interstitial O in a stack of amorphous HfO2 between Ru(0001) electrodes, 3.5 Å inside the electrode from interface 1, 10.5×10¹³ per cm² | GGA-PBEsol (remark: one site in one model; only its sign was checked against measurements) | shift of the electron barrier (positive if the effective work function rises): 0.03 eV
F_O in W(001)/o-Hf0.5Zr0.5O2/W(001), 2.1 Å from the electrode's outer plane at interface 1, at a site bonded to 2 Hf + 1 W, 7.5×10¹³ per cm² | r²SCAN (remark: one site in one model; only its sign was checked against measurements) | shift of the electron barrier (positive if the effective work function rises): -0.07 eV
Cl on O's site in a stack of amorphous Al2O3 between Mo(110) electrodes, 1.8 Å from the electrode's outer plane at interface 1, at a site bonded to 1 Al + 3 Mo, 8.9×10¹³ per cm² | HSE (remark: one site in one model; includes another atom's leaving its site; includes a wider rearrangement of the stack; only its sign was checked against measurements) | shift of the electron barrier (positive if the effective work function rises): -0.65 eV
an O vacancy in a stack of amorphous HfO2 between Pt(111) electrodes, 2.1 Å from the electrode's outer plane at interface 1, at a site bonded to 2 Hf + 1 Pt, 9.9×10¹³ per cm² | GGA-PBEsol (remark: one site in one model; includes a wider rearrangement of the stack; only its sign was checked against measurements) | shift of the electron barrier (positive if the effective work function rises): -0.25 eV
aluminum substituted for tungsten in a stack of amorphous SiO2 sandwiched between W(110) electrodes with 1.8 extra oxygen atoms per square nanometer, in the electrode's outer plane at interface 1, at a site bonded to 2 O + 8 W, 8.8×10¹³ per cm² | r²SCAN (remark: one site in one model; only its sign was checked against measurements) | shift of the electron barrier (positive if the effective work function rises): 0.05 eV
O_i in an a-Al2O3 stack with TaN(001) electrodes on both sides, 2.9 Å inside the electrode from interface 1, 8.0×10¹³ per cm² | HSE (remark: one site in one model; the defect moves or rebonds away from this site; includes a wider rearrangement of the stack; another form of the defect shifts it differently; only its sign was checked against measurements) | shift of the electron barrier (positive if the effective work function rises): 0.33 eV
interstitial O in a stack of amorphous HfO2 between TaN(001) electrodes with 4.8 more O per nm², 2.2 Å from the electrode's outer plane at interface 1, 8.0×10¹³ per cm² | LAK (remark: one site in one model; only its sign was checked against measurements) | shift of the electron barrier (positive if the effective work function rises): 0.13 eV
interstitial F in a stack of monoclinic ZrO2(010) between TiN(001) electrodes, 1.9 Å from the electrode's outer plane at interface 1, 9.2×10¹³ per cm² | r²SCAN (remark: one site in one model; the defect moves or rebonds away from this site; only its sign was checked against measurements) | shift of the electron barrier (positive if the effective work function rises): 0.07 eV